Calculated properties

Q: What does HSE12s give for the (001) surface plane of HfRhAs in Pnma, no. 62 (slab thickness = 11.3 Å)?
A: The density of states within about 0.2 eV of the Fermi level is 0.248 states/eV per atom.

Q: What does HSE06+D3(BJ) give for a freestanding sheet of Ti2SbTe2 in R-3m, no. 166 (thickness 1 layer)?
A: The density of states within about 0.2 eV of the Fermi level is 0.425 states/eV per atom.

Task: estimate the r2SCAN meta-GGA result for a (110) film of TiTa2Ru4Al (about 9 Å thick, with Ga for the outermost Al).
Answer: density of states within about 0.2 eV of the Fermi level 0.484 states/eV per atom

Task: estimate the r2SCAN meta-GGA result for the (110) surface plane of Au4Al3 in I4/mmm, no. 139 (slab thickness = 12.2 Å) (remark: doubtful).
Answer: density of states within about 0.2 eV of the Fermi level 0.295 states/eV per atom

Q: What does TM give for the (0001) surface plane of WNi3 in P63/mmc, no. 194 (slab thickness = 6.3 Å)?
A: The density of states within about 0.2 eV of the Fermi level is 0.675 states/eV per atom.

Task: estimate the HSE06 hybrid DFT result for the (110) surface plane of MnFe2Co3 in P4/mmm, no. 123 (slab thickness = 8.0 Å).
Answer: density of states within about 0.2 eV of the Fermi level 0.242 states/eV per atom and largest spin moment on one atom 4.079 μB

Task: estimate the HISS result for the (10-10) surface of Ti2Co3Ge in P63/mmc (12.5 Å film) (remark: doubtful: the run may have ended in a false, metastable or unconverged electronic or spin state).
Answer: density of states within about 0.2 eV of the Fermi level 0.466 states/eV per atom

Q: What does DFT-LDA give for the (100) surface plane of LaBi3 in I4/mmm, no. 139 (slab thickness = 9.4 Å)?
A: The density of states within about 0.2 eV of the Fermi level is 0.649 states/eV per atom.

Q: What does DFT-LDA give for the (0001) surface plane of Ga3Bi in P63/mmc, no. 194 (slab thickness = 11.5 Å) (remark: doubtful)?
A: The density of states within about 0.2 eV of the Fermi level is 0.479 states/eV per atom.

Q: What does optB88-vdW give for the (101) surface plane of BaRuP in P4/nmm, no. 129 (slab thickness = 7.4 Å)?
A: The density of states within about 0.2 eV of the Fermi level is 0.646 states/eV per atom.

Q: What does SG4 give for the (010) surface plane of Hf2S3 in C2/m, no. 12 (slab thickness = 21.2 Å)?
A: The density of states within about 0.2 eV of the Fermi level is 0.340 states/eV per atom.

Q: What does DFT (PBEsol) give for the (100) surface plane of Mg8Bi in I4/mmm, no. 139 (slab thickness = 9.7 Å)?
A: The density of states within about 0.2 eV of the Fermi level is 0.447 states/eV per atom.